Simulation summary

We ran RPBE//rev-vdW-DF2 on Al–ligand bond cleavage in Al(N(CH$_{3}$)$_{2}$)* to give Al* + N(CH$_{3}$)$_{2}$* on Mo(110) and found that its activation barrier from the adsorbed reactant is 0.55 eV.